- ordered Sb<sub>2</sub>S<sub>1.5</sub>Se<sub>1.5</sub> in P2<sub>1</sub>/m, +0.5% biaxial strain in the (001) plane: PBE+D3(BJ) volume 25.1 Å³/atom